Computed values

crystal & symmetry & case & method & remark & result \\
\hline
HfZrO4 & Pc & F on O's site next to La on Zr's site, polar orthorhombic phase, Hf and Zr in alternate (001) planes, charge -1, spin 1/2, on the O site with 1 Hf and 2 Zr at a mean 2.11 Å, about C1 symmetry, nucleus: Zr with 6 O at 2.11 to 2.42 Å and 1 F at 2.17 Å, with the most spin & PBEsol on HSE06 geometries & not checked against measurements; this charge is never the stable one & quadrupole interaction constant eQV_zz/h for zirconium-91 21.1 MHz \\
baddeleyite (ZrO$_2$) & - & Mg–Cl complex (Mg$_\text{Zr}$–Cl$_\text{O}$), charge 0, spin 1/2, on the O site with 3 Zr at a mean 2.09 Å, about C1 symmetry, nucleus: Zr with 7 O at 2.05 to 2.33 Å, 2.15 Å from the atom with the most spin & r2SCAN on HSE06 geometries & this charge is never the stable one & quadrupole interaction constant eQV_zz/h for zirconium-91 25.7 MHz; atomic spin population (Voronoi partitioning) -0.011 electrons \\